First-principles data

HSE12 predicts that the (11-20) surface of Sr2SbBr (space group R-3m) (9.5 Å film) has a computed VBM–CBM gap of 1.6 eV.

r2SCAN predicts that the (11-20) surface of HgZn4S3Te2 (space group R3m) (6.1 Å film) has a computed VBM–CBM gap of 2.0 eV.

r2SCAN predicts that MnCo<sub>4</sub>Al<sub>5</sub> (space group P4/mmm) (remark: doubtful) has a computed VBM–CBM gap of 0.0 eV.

vdW-DF-cx gives the (001) surface of Ta2MoO6 (space group P42/mnm) (4.3 Å film) a computed VBM–CBM gap of 0.0 eV.

PBEsol gives the MgAu<sub>7</sub>Al<sub>2</sub> (110) surface (space group I4/mmm) (slab thickness = 4.3 Å) a computed VBM–CBM gap of 0.0 eV.

HSE06 gives Si<sub>2</sub>GeN<sub>4</sub> (space group P2<sub>1</sub>/m) a computed VBM–CBM gap of 5.3 eV.

HSE06 gives the Pt<sub>7</sub>Pd<sub>2</sub> (0001) surface (space group P-31m) (slab thickness = 20.3 Å) a computed VBM–CBM gap of 0.0 eV.

HISS gives CrTe<sub>2</sub>I (space group C2/m) a computed VBM–CBM gap of 0.6 eV.

HSE06 gives the (100) surface of Be3ZnO4 (space group I-42m) (8.0 Å film) a computed VBM–CBM gap of 1.9 eV.

HSE06 predicts that the Y<sub>6</sub>C<sub>2</sub>NTe<sub>3</sub> (010) surface (space group C2/m) (slab thickness = 16.9 Å) has a computed VBM–CBM gap of 0.0 eV.

HISS gives the K<sub>2</sub>VBr<sub>6</sub> (110) surface (space group C2/m) (slab thickness = 11.7 Å) a computed VBM–CBM gap of 2.5 eV.

r2SCAN+rVV10+SOC gives Mo<sub>3</sub>Pt<sub>5</sub> (space group Cmmm) a computed VBM–CBM gap of 0.0 eV.

GW (G0W0@HSE06) predicts that Cs<sub>2</sub>MgI<sub>4</sub> (space group I4/mmm) has a computed VBM–CBM gap of 4.9 eV.

PBEsol predicts that the Ag<sub>6</sub>ZnGa<sub>5</sub> (010) surface (space group C2/m) (slab thickness = 4.4 Å) has a computed VBM–CBM gap of 0.0 eV.

HSE12s gives a (100)-cut slab of Y<sub>2</sub>Zn<sub>2</sub>Al (film thickness ~10 Å, plane indexed on the ordered lattice, La replacing the outermost Y atoms) a computed VBM–CBM gap of 0.0 eV.

optPBE-vdW predicts that Hf<sub>4</sub>SnC<sub>2</sub>Se (space group P-6m2) has a computed VBM–CBM gap of 0.0 eV.

vdW-DF-cx predicts that Ru<sub>2</sub>AgAu<sub>3</sub>O<sub>10</sub> (space group Pmm2) has a computed VBM–CBM gap of 0.0 eV.

r2SCAN+SOC gives the HgTlCl (100) surface (space group P4/nmm) (slab thickness = 10.9 Å) a computed VBM–CBM gap of 1.0 eV.

PBEsol gives the V<sub>3</sub>Mo<sub>2</sub>Pd (101) surface (space group P4/mmm) (slab thickness = 8.7 Å) a computed VBM–CBM gap of 0.0 eV.

rVV10 predicts that the AuCuF<sub>6</sub> (11-20) surface (space group R-3) (slab thickness = 10.6 Å) has a computed VBM–CBM gap of 0.2 eV.

HSE06 predicts that ordered Hf<sub>0.4</sub>Zr<sub>0.6</sub>C (space group C2/m) has a computed VBM–CBM gap of 0.0 eV.

HSE06 gives the Ti<sub>4</sub>Co<sub>5</sub>Ag (110) surface (space group P4/mmm) (slab thickness = 8.4 Å) a computed VBM–CBM gap of 0.0 eV.

HISS gives TaW<sub>2</sub>S<sub>4</sub>Se<sub>2</sub> (space group Cm) a computed VBM–CBM gap of 0.0 eV.

HSE06 gives a (110)-cut slab of WIr (thickness ≈ 8 Å, Pt substituted for the outermost Ir) a computed VBM–CBM gap of 0.0 eV.